Calculated properties

With PBEsol, we obtain for ordered ScSe0.8S0.2 (space group Immm) a bulk modulus of 94 GPa. With r2SCAN, we obtain for HfFe2Ge (space group Fm-3m) a bulk modulus of 215 GPa. Calculations on Hf2Ni4ZnGa (space group P-3m1) with PBEsol yield a bulk modulus of 172 GPa. Calculations on Hf3In (space group P63/mmc) with SevenNet-0 (machine-learned potential) yield a bulk modulus of 111 GPa.